Q: What does vdW-DF-cx give for Tb2PbO (P4/nmm, tetragonal)?
A: The enthalpy of formation is -1.91 eV/atom.

Q: What does r2SCAN give for Mo3N2 (C2/m, monoclinic)?
A: The enthalpy of formation is -0.40 eV/atom.

Task: estimate the r2SCAN+rVV10 result for YCu2Ga3 (C2/m).
Answer: enthalpy of formation -0.45 eV/atom

Task: estimate the r2SCAN result for Rh3CuAl2 (P-3m1, trigonal).
Answer: enthalpy of formation -0.81 eV/atom

Task: estimate the r2SCAN result for SrAg2O2 (I41/amd, tetragonal) (nonmagnetic calculation).
Answer: enthalpy of formation -1.28 eV/atom

Q: What does r2SCAN give for KLi2BO3 (Pmmn, orthorhombic)?
A: The enthalpy of formation is -2.31 eV/atom.

Q: What does r2SCAN give for Bi7Ru16AsO48 (Cm, monoclinic)?
A: The enthalpy of formation is -1.15 eV/atom.

Task: estimate the HSE06 result for Ba3Hf2O7 (I4/mmm, tetragonal).
Answer: enthalpy of formation -3.33 eV/atom

Task: estimate the r2SCAN result for HgGaSbTe (Pmn21, orthorhombic).
Answer: enthalpy of formation -0.23 eV/atom

Task: estimate the r2SCAN result for Ni3Sb (Pm-3m, cubic).
Answer: enthalpy of formation -0.09 eV/atom
Measurements on Ni3Sb (δ, Pmmn) find a formation enthalpy of -75.3 kJ/mol.

Q: What does r2SCAN+rVV10 give for Bi8HgGe7Se20 (P3m1, trigonal)?
A: The enthalpy of formation is -0.31 eV/atom.

Q: What does r2SCAN give for CaAl2Ge2 (P-3m1, trigonal)?
A: The enthalpy of formation is -0.48 eV/atom.